Simulation summary

According to RPBE//rev-vdW-DF2, MoO3 adsorbed on Mo(110) (remark: the same calculation in rev-vdW-DF2 missed its lab check; some starts fell apart, so it may be short-lived) has an adsorption energy (negative if bound) of -4.48 eV and a formation energy (against Mo(s), H2O(g) and H2(g)) of -1.94 eV.